[PBEsol] monoclinic silver carbonate, Co(C) defect, 1/6 substitution (remark: doubtful: the moment doesn't fit the electron count, so bands are partly filled on this k-mesh): net spin moment of the cell = 3.833 μB, largest spin moment on one atom = 2.426 μB
[r²SCAN] I6Li2Te, V(Li)⁰ defect in a sheet, simulation box of 63 atoms: net spin moment of the cell = 1 μB, largest spin moment on one atom = 0.056 μB
[PBEsol+SOC] wolframite-type MgWO4 (space group P2/c), Sc substituting for W, 1 in 4 (remark: doubtful: the moment doesn't fit the electron count, so bands are partly filled on this k-mesh): net spin moment of the cell = 2.097 μB, largest spin moment on one atom = 0.586 μB, largest orbital moment on one atom, in size = 0.005 μB
[r²SCAN] lanthanum stannate (space group Fd-3m, no. 227), Rh(Sn) defect, 1/8 substitution: net spin moment of the cell = 1 μB, largest spin moment on one atom = 0.640 μB
[r²SCAN] CdF6GaIn (space group P312, no. 149), S(F) defect, 1/18 substitution: net spin moment of the cell = 1 μB
[LDA] Ga2In2SSe3 (space group P3m1, no. 156), Zn(In) defect (next to 1 In and 3 S), 1/8 substitution (remark: doubtful): net spin moment of the cell = 0.000 μB, largest spin moment on one atom = 0.000 μB
[r²SCAN] CsHO7S2 (space group P-1, no. 2), N(O) defect (site 7 of 7), 1/28 substitution: net spin moment of the cell = 1 μB, largest spin moment on one atom = 0.536 μB
[N12] α-quartz germanium dioxide, Ni(Ge) defect, 1/9 substitution: net spin moment of the cell = 4 μB, largest spin moment on one atom = 1.873 μB
[r²SCAN+D3(BJ)-ATM] zinc metavanadate (space group Amm2, no. 38), Vac(O)⁰ defect (2-fold site), simulation box of 36 atoms (remark: doubtful: the cell isn't fully relaxed): net spin moment of the cell = 2 μB, largest spin moment on one atom = 0.736 μB
[PBEsol] BaHLiO (space group P4/nmm, no. 129), Mg(Li) defect, 1/8 substitution (remark: doubtful): net spin moment of the cell = 0.358 μB, largest spin moment on one atom = 0.011 μB
[PBEsol+SOC] wolframite-type scandium tantalate (space group P2/c, no. 13), Al(Ta) defect, 1/4 substitution: net spin moment of the cell = 1.999 μB, largest spin moment on one atom = 0.570 μB, largest orbital moment on one atom, in size = 0.004 μB
[PBEsol] AgCrS4Ti (space group I212121, no. 24), Ag(Cr)⁰ defect, simulation box of 28 atoms (remark: doubtful: the moment doesn't fit the electron count, so bands are partly filled on this k-mesh): net spin moment of the cell = 8.347 μB, largest spin moment on one atom = 2.638 μB
[PBEsol] AlAs2Ga3P2 (space group Cmm2, no. 35), O(P) defect, 1/8 substitution: net spin moment of the cell = 0.926 μB, largest spin moment on one atom = 0.125 μB
[LDA] PtN2O2 (space group R-3m), Ag substituting for Pt, 1 in 7: net spin moment of the cell = 1.084 μB, largest spin moment on one atom = 0.342 μB
[r²SCAN] A-lanthanum oxide, Br(O) defect (4-fold site), 1/27 substitution (remark: doubtful): net spin moment of the cell = 0.500 μB, largest spin moment on one atom = 0.013 μB
[r²SCAN] RaB2SnO6 (space group R-3), N substituting for O, 1 in 18 (remark: doubtful: the cell isn't fully relaxed): net spin moment of the cell = 1 μB, largest spin moment on one atom = 0.508 μB